[LAK on r²SCAN geometries] amorphous In-Ga-Zn-O (In:Ga:Zn = 3:2:1), O atom (bonded to 3 In; 3.67 Å from the defect) at an O vacancy (charge +2; the missing O was bonded to 4 In; nearest metals In at 2.3 Å, In at 2.4 Å, In at 2.6 Å, In at 2.7 Å and Ga at 3.3 Å) (remark: such values missed their lab check; a learned potential made the glass; the structure isn't a minimum in HSE06): ¹⁷O quadrupole coupling C_Q (eQV_zz/h) = 5.15 MHz
[LAK on r²SCAN geometries] a-Ga-Zn-O (cation ratio Ga:Zn = 5:1), O atom (bonded to 2 Ga and 2 Zn; to 2 Ga and 1 Zn without the defect; 3.17 Å from the defect) at an O vacancy with one H 3.9 Å away (charge +1; as H on metal; the missing O was bonded to 3 Ga; the metals nearest to the vacant site are Ga at 1.8 Å, Ga at 2.1 Å, Ga at 2.4 Å, Ga at 2.9 Å and Ga at 3.2 Å) (remark: such values missed their lab check; a learned potential made the glass): ¹⁷O quadrupole coupling C_Q (eQV_zz/h) = 3.58 MHz
[r²SCAN with semicore states] amorphous In-Ga oxide (In:Ga = 3:1), O atom (bonded to 3 In and 1 Ga at 1.88 to 2.28 Å), defect-free, quenched sample 6 (remark: such values missed their lab check; a learned potential made the glass): ¹⁷O quadrupole coupling C_Q (eQV_zz/h) = -3.36 MHz
[LAK on r²SCAN geometries] amorphous In-Ga-Zn-O (In:Ga:Zn = 2:3:1), O atom (bonded to 1 In and 2 Ga; 2.67 Å from the defect) at an O vacancy (charge 0; the missing O was bonded to 2 In and 1 Ga; nearest metals Ga at 1.5 Å, In at 1.7 Å, In at 2.5 Å, Ga at 2.8 Å and Zn at 3.1 Å) (remark: such values missed their lab check; a learned potential made the glass): ¹⁷O quadrupole coupling C_Q (eQV_zz/h) = 5.18 MHz